DFT results

Calculations on orthorhombic SnBa2TeS6 (space group Pmn21) with r2SCAN meta-GGA yield a formation energy per atom of -1.13 eV atom⁻¹.

Calculations on tetragonal AlRh4Ti5 (space group P4/mmm) with DFT-LDA yield a formation energy per atom of -0.66 eV atom⁻¹.

With DFT (PBEsol), we obtain for Cd4OTe3 (space group P3m1) a formation energy per atom of -0.37 eV atom⁻¹.

With optB88-vdW, we obtain for RhAgIr6 (space group P4/mmm) a formation energy per atom of 0.20 eV atom⁻¹.

Calculations on CBr2Se4 (space group Pna21) with DFT (PBEsol) (remark: doubtful: it includes the strain energy of another functional's geometry) yield a formation energy per atom of 0.11 eV atom⁻¹.

With PET-MAD-S 1.6 (machine-learned potential), we obtain for orthorhombic Zr4N3 (space group Cmmm) a formation energy per atom of -1.75 eV atom⁻¹.

With DFT (PBEsol), we obtain for orthorhombic RuMnNb4 (space group Pmmn) a formation energy per atom of -0.13 eV atom⁻¹.

Calculations on trigonal Ni2Pd5Si2Ge2 (space group P3m1) with r2SCAN meta-GGA yield a formation energy per atom of -0.36 eV atom⁻¹.

Calculations on monoclinic Sn3ZrTeS7 (space group Pm) with DFT-LDA (remark: doubtful: it includes the strain energy of another functional's geometry) yield a formation energy per atom of -0.82 eV atom⁻¹.

With HSE06 hybrid DFT, we obtain for orthorhombic TaYN2O (space group Pmc21) a formation energy per atom of -2.10 eV atom⁻¹.

With SCAN, we obtain for tetragonal Sn3Ni4Ti (space group I4/mmm) (remark: doubtful: it includes the strain energy of another functional's geometry) a formation energy per atom of -0.19 eV atom⁻¹.

Calculations on Ni8Si (space group I4/mmm) with HSE06 hybrid DFT (remark: doubtful) yield a formation energy per atom of -0.21 eV atom⁻¹.